Simulation summary

r2SCAN+rVV10 run on B3AsSe2 in P63mc, #186 finished: heat of formation = -0.15 eV per atom